DFT results

| formula | system | theory | remark | mean initial-state Zn 1s binding-energy shift (of the 8 bonded to 4 O, relative to the mean of all) [eV] | mean initial-state Zn 1s binding-energy shift (of the 4 bonded to 5 O, relative to the mean of all) [eV] |
|---|---|---|---|---|---|
| a-In–Ga–Zn–O with cation ratio In:Ga:Zn = 2:3:1 | 12 Zn atoms, undefected host, quenched structure no. 5 | r2SCAN meta-GGA | not checked against measurements; a learned potential made the glass | 0.16 | -0.32 |